Computed values

When an O atom (neighbours Ga at 1.89 Å (which has 4 O), Ga at 1.91 Å (3 O), In at 2.12 Å (5 O); 3.04 Å from the defect) at an O vacancy (charge +1; the missing O was bonded to 1 Ga and 2 Zn; nearest metals Ga at 1.6 Å, Zn at 1.9 Å, Ga at 3.0 Å, Zn at 3.2 Å and Ga at 3.7 Å) in amorphous InGaZnO4 with a low mass density of 5.53 g cm⁻³ is calculated with LAK on r2SCAN geometries (remark: not checked against measurements; a learned potential made the glass; this form is never the stable one in HSE06), the one-third of the trace of the ¹⁷O hyperfine tensor is -42.9 MHz, the ¹⁷O HFC tensor principal value of least magnitude is -33.2 MHz, the oxygen-17 principal hyperfine parameter A of intermediate magnitude is -33.3 MHz and the largest-magnitude principal value of the ¹⁷O hyperfine tensor is -62.2 MHz. When the reaction Ti(CH3CH(CH3)OH)N* → TiN* + CH3CH(CH3)OH* on N/Ti-terminated TiN(100) is calculated with optB88-vdW//rev-vdW-DF2 (remark: the same calculation in rev-vdW-DF2 missed its lab check), the forward barrier Ea,fwd, referenced to the adsorbed reactant is 0.46 eV. We ran r2SCAN+rVV10 on Mo(CO)6 adsorbed on a full inhibitor layer of HCOOH (bound by HCOOH + OH* → CHO2* + H2O; 4.1 per nm²), less one molecule per cell, on amorphous SiO2 with 4.1 OH per nm² (1.45 nm² cell) (remark: one patch of a glass that a learned potential made; the slab has a lower form) and found that its d(O_ads–Si_surf), shortest is 3.14 Å, its precursor Mo height relative to the top of the undisturbed layer (highest heavy atom) is -1.6 Å and its sum of the Bader net atomic charges over the adsorbed molecule is -0.01 e. When interstitial N next to interstitial N in monoclinic HfO2 [P21/c] (charge -2, on the O site with 3 Hf at 2.04 to 2.14 Å, atom: N with 1 N at 1.24 Å and 3 Hf at 2.19 to 2.60 Å, part of the defect) is calculated with PBEsol ΔSCF on r2SCAN geometries (remark: such values missed their lab check), the N 1s XPS chemical shift vs. N on the O site (q = -1) is 2.82 eV.